r2SCAN+rVV10 run on CaEu2Ga [P4/mmm] finished: ρ = 5.11 g/cm^3, ΔE vs. competing phases = 24 meV/atom, atomisation energy per atom = 2.81 eV atom⁻¹, electronic density of states at the Fermi level N(EF) = 0.59 per eV per atom
r²SCAN run on Ta24W7Fe [Fmmm] finished: ρ = 17.07 g/cm^3, ΔE vs. competing phases = 16 meV/atom, atomisation energy per atom = 7.90 eV atom⁻¹, electronic density of states at the Fermi level N(EF) = 0.86 per eV per atom
r²SCAN run on Sm3GaS6 [Cmc21] finished: ρ = 4.91 g/cm^3, ΔE vs. competing phases = -15 meV/atom
r2SCANh run on Zn15PdO16 [Cm] finished: ρ = 5.85 g/cm^3, ΔE vs. competing phases = 66 meV/atom
r2SCAN+rVV10 run on Ti5Pd [P4/mmm] finished: ρ = 5.80 g/cm^3, ΔE vs. competing phases = 55 meV/atom, atomisation energy per atom = 5.01 eV atom⁻¹, electronic density of states at the Fermi level N(EF) = 1.16 per eV per atom
GGA-PBEsol run on Hf2AlC MAX phase finished: ρ = 10.10 g/cm^3, ΔE vs. competing phases = 7 meV/atom, electronic density of states at the Fermi level N(EF) = 0.27 per eV per atom; vs observed: density 9.94 g/cm³ (theoretical density from lattice parameters)
r²SCAN run on rock-salt scandium monosulfide finished: ρ = 3.62 g/cm^3, atomisation energy per atom = 5.60 eV atom⁻¹, electronic density of states at the Fermi level N(EF) = 0.512 per eV per atom; vs observed: density 3.59 g/cm³ (pycnometry)
r²SCAN run on Ca5VO6 [C2/m] finished: ρ = 3.69 g/cm^3, ΔE vs. competing phases = 35 meV/atom, atomisation energy per atom = 5.71 eV atom⁻¹
r2SCANh run on Bi8Ir7O29(BO3) [P1] finished: ρ = 9.72 g/cm^3, ΔE vs. competing phases = 64 meV/atom
r²SCAN run on Ni4Pt5 [I4/mmm] finished: ρ = 16.48 g/cm^3, ΔE vs. competing phases = 52 meV/atom, atomisation energy per atom = 5.30 eV atom⁻¹, electronic density of states at the Fermi level N(EF) = 0.67 per eV per atom
r2SCAN+rVV10 run on Zr4Sb3 [I-43d] finished: ρ = 7.60 g/cm^3, ΔE vs. competing phases = 44 meV/atom, atomisation energy per atom = 5.43 eV atom⁻¹, electronic density of states at the Fermi level N(EF) = 0.71 per eV per atom
r²SCAN run on Tb2PdO4 [Cmce] finished: ρ = 8.71 g/cm^3, ΔE vs. competing phases = 11 meV/atom
r²SCAN run on Zr36Ge18N19 [P-6m2], non-spin-polarized finished: ρ = 7.05 g/cm^3, atomisation energy per atom = 6.25 eV atom⁻¹, electronic density of states at the Fermi level N(EF) = 0.376 per eV per atom
r²SCAN run on Mg2MnIr5B2 [P4/mbm] finished: ρ = 13.96 g/cm^3, ΔE vs. competing phases = -31 meV/atom, atomisation energy per atom = 5.99 eV atom⁻¹, electronic density of states at the Fermi level N(EF) = 0.28 per eV per atom
r2SCAN+rVV10 run on La2Te [R-3m] finished: ρ = 5.90 g/cm^3, ΔE vs. competing phases = 179 meV/atom, atomisation energy per atom = 4.71 eV atom⁻¹, electronic density of states at the Fermi level N(EF) = 0.57 per eV per atom
r²SCAN run on diyttrium carbide electride [R-3m] finished: ρ = 4.53 g/cm^3, atomisation energy per atom = 5.70 eV atom⁻¹, electronic density of states at the Fermi level N(EF) = 0.412 per eV per atom
r2SCAN+rVV10 run on Ho3Te2Se2 [C2/m] finished: ρ = 7.57 g/cm^3, ΔE vs. competing phases = 7 meV/atom, electronic density of states at the Fermi level N(EF) = 0.26 per eV per atom
r2SCAN+rVV10 run on Cd36BSe24S12 [P1], non-spin-polarized finished: ρ = 5.34 g/cm^3, atomisation energy per atom = 2.81 eV atom⁻¹, electronic density of states at the Fermi level N(EF) = 0.035 per eV per atom
r²SCAN run on Zr4PdCu3 [Pmm2] finished: ρ = 7.67 g/cm^3, ΔE vs. competing phases = 41 meV/atom, atomisation energy per atom = 5.08 eV atom⁻¹, electronic density of states at the Fermi level N(EF) = 0.73 per eV per atom
r²SCAN run on Ta7B4C4 [Immm] finished: ρ = 13.96 g/cm^3, ΔE vs. competing phases = -15 meV/atom, atomisation energy per atom = 8.12 eV atom⁻¹, electronic density of states at the Fermi level N(EF) = 0.17 per eV per atom
r2SCAN+U run on GdFe3(BO3)4 [P3121] finished: ρ = 4.64 g/cm^3, ΔE vs. competing phases = 9 meV/atom
r2SCAN+rVV10 run on CaYCu [Cmcm] finished: ρ = 3.79 g/cm^3, ΔE vs. competing phases = 50 meV/atom, atomisation energy per atom = 3.67 eV atom⁻¹, electronic density of states at the Fermi level N(EF) = 0.98 per eV per atom
r²SCAN run on Zr2BeSi [P2_1/m] finished: ρ = 5.34 g/cm^3, ΔE vs. competing phases = -4 meV/atom, atomisation energy per atom = 5.64 eV atom⁻¹, electronic density of states at the Fermi level N(EF) = 0.59 per eV per atom
r²SCAN run on Hf3Se4 [P6_3/m] finished: ρ = 8.30 g/cm^3, ΔE vs. competing phases = 43 meV/atom, atomisation energy per atom = 5.55 eV atom⁻¹, electronic density of states at the Fermi level N(EF) = 0.20 per eV per atom
r2SCAN+rVV10 run on Sb3Se4 [R-3m] finished: ρ = 5.97 g/cm^3, ΔE vs. competing phases = 103 meV/atom, atomisation energy per atom = 2.91 eV atom⁻¹, electronic density of states at the Fermi level N(EF) = 0.42 per eV per atom
HSE run on LuY15Ag16Se32 [P1] finished: ρ = 5.97 g/cm^3, ΔE vs. competing phases = 6 meV/atom
r2SCAN+rVV10 run on ScAlN2 [Pmc2_1] finished: ρ = 3.44 g/cm^3, ΔE vs. competing phases = 210 meV/atom, atomisation energy per atom = 6.14 eV atom⁻¹
r²SCAN run on SrNi10P6 [Pnma] finished: ρ = 6.47 g/cm^3, ΔE vs. competing phases = 3 meV/atom, atomisation energy per atom = 4.71 eV atom⁻¹, electronic density of states at the Fermi level N(EF) = 0.49 per eV per atom
r2SCAN+rVV10 run on Hg3ZnSe4 [I-42m] finished: ρ = 7.51 g/cm^3, ΔE vs. competing phases = 24 meV/atom, atomisation energy per atom = 2.21 eV atom⁻¹
r²SCAN run on AlSbO3 [R3m] finished: ρ = 5.74 g/cm^3, ΔE vs. competing phases = 139 meV/atom, atomisation energy per atom = 5.15 eV atom⁻¹
r²SCAN run on MgCuAs [Pnma] finished: ρ = 5.56 g/cm^3, ΔE vs. competing phases = 13 meV/atom, atomisation energy per atom = 3.26 eV atom⁻¹
r²SCAN run on CaYSi2 [Amm2] finished: ρ = 3.42 g/cm^3, ΔE vs. competing phases = 41 meV/atom, atomisation energy per atom = 4.60 eV atom⁻¹, electronic density of states at the Fermi level N(EF) = 0.55 per eV per atom